Computed values

| crystal | case | functional | remark | result |
|---|---|---|---|---|
| free-standing HfO<sub>2</sub> slab (parent phase: tetragonal P42/nmc, orientation: (110), cation layers: 6) | Miller indices referred to a 3.6 × 3.6 × 5.2 Å cell, 1×2 surface cell, clean surfaces, symmetry-constrained | one-shot HSE06 on r2SCAN+rVV10 orbitals and geometries | not checked against measurements | bulk energy difference ΔE, parent phase minus monoclinic (P21/c) phase 155.5 meV per cation |
| freestanding (011)-oriented Hf<sub>0.5</sub>Zr<sub>0.5</sub>O<sub>2</sub> thin film 8 cation layers thick, cut from the ferroelectric orthorhombic Pca2_1 phase | P ∥ c, alt. Hf/Zr planes, O swapped for 2 F on both sides, 3× per side per 37 Å² | LDA on r2SCAN+rVV10 geometries | not checked against measurements | bulk energy difference ΔE, parent phase minus monoclinic (P21/c) phase 43.3 meV per cation; vacuum level step across the film (positive-polarization side minus negative-polarization side) -1.09 eV |
| free-standing ZrO<sub>2</sub> slab (parent phase: tetragonal P42/nmc, orientation: (001), cation layers: 6) | Miller indices referred to a 3.6 × 3.6 × 5.2 Å cell, 1 NH<sub>3</sub> adsorbed per 26 Å² surface cell on each side | HSE06 on r2SCAN+rVV10 geometries | not checked against measurements | bulk energy difference ΔE, parent phase minus monoclinic (P21/c) phase 95.3 meV per cation |